According to DFT (PBEsol), SrCu<sub>2</sub>O<sub>3</sub> (Cmmm) (at 15 GPa) has a density of states within about 0.4 eV of the Fermi level of 0.292 states/eV per atom and a highest zone-centre vibration of the computed cell of 669.2 cm⁻¹. According to r2SCAN meta-GGA, AlCu (Cmmm) has a density of states within about 0.4 eV of the Fermi level of 0.270 states/eV per atom. According to DFT (PBEsol), ordered TiTaSi<sub>0.25</sub>Ge<sub>0.75</sub> (Amm2) (+2.4% biaxial strain in the (100) plane, other dimensions held) has a density of states within about 0.4 eV of the Fermi level of 0.642 states/eV per atom, an energy relative to the unstrained cell of 23.18 meV/atom and a mean in-plane stress, positive in tension of 8.795 GPa. According to DFT (PBEsol), CrC<sub>4</sub> (Pnnm) (on the lattice of CrB4) has a density of states within about 0.4 eV of the Fermi level of 0.399 states/eV per atom and a highest zone-centre vibration of the computed cell of 1433 cm⁻¹. According to DFT (PBEsol), NbAu<sub>4</sub> (Fmmm) (remark: doubtful: it relaxed to a cell whose proportions differ from the given one's by over 8%) has a density of states within about 0.4 eV of the Fermi level of 0.502 states/eV per atom and a highest zone-centre vibration of the computed cell of 215.1 cm⁻¹. At the HSE06 hybrid DFT level, SnC (tin carbide) (Cm) shows a density of states within about 0.4 eV of the Fermi level of 0.115 states/eV per atom. At the r2SCAN meta-GGA level, HfTiNi4 (F-43m) shows a density of states within about 0.4 eV of the Fermi level of 1.017 states/eV per atom. According to r2SCAN meta-GGA, Ga<sub>5</sub>AlPSb<sub>5</sub> (P3m1) (on the lattice of Ga5AlPAs5) has a density of states within about 0.4 eV of the Fermi level of 0.045 states/eV per atom. At the HSE06 hybrid DFT level, TaHfC (P-1) (remark: doubtful: this method may have relaxed the cell to another structure than the given one) shows a density of states within about 0.4 eV of the Fermi level of 0.380 states/eV per atom. According to MS-PBEl, Ti<sub>2</sub>O<sub>3</sub> (titanium sesquioxide) (C2/m) (remark: doubtful: the cells may be in different spin or electronic states, so their differences needn't come from the stated change) has a density of states within about 0.4 eV of the Fermi level of 0.458 states/eV per atom. At the optPBE-vdW level, Ti<sub>5</sub>TaAl<sub>2</sub>C<sub>4</sub> (P-3m1) shows a density of states within about 0.4 eV of the Fermi level of 0.357 states/eV per atom. At the r2SCAN meta-GGA level, ordered Mg<sub>1.75</sub>Zn<sub>0.25</sub>Sn (P-43m) shows a density of states within about 0.4 eV of the Fermi level of 0.111 states/eV per atom. At the DFT (PBEsol) level, PtNi3Ge2 (P4mm) shows a density of states within about 0.4 eV of the Fermi level of 0.286 states/eV per atom. At the r2SCAN meta-GGA level, Au<sub>2</sub>AgZn (P4/mmm) shows a density of states within about 0.4 eV of the Fermi level of 0.265 states/eV per atom. At the MS1 level, MnIr<sub>3</sub> (P4/mmm) (+1.5% biaxial strain in the (110) plane) (remark: not the ground state) shows a density of states within about 0.4 eV of the Fermi level of 0.963 states/eV per atom and a largest spin moment on one atom of 3.137 μB. According to DFT (PBEsol), TiCo<sub>2</sub>Al<sub>2</sub> (I4/mmm) has a density of states within about 0.4 eV of the Fermi level of 0.933 states/eV per atom, a spin polarisation near the Fermi level of -28.15 % and a largest spin moment on one atom of 1.310 μB.